DFT results

With PET-MAD-S 1.6 (machine-learned potential), we obtain for Rb2NbF2Br4 (C2/m) (remark: without LO-TO splitting) a top zone-centre optical mode of 594 cm-1.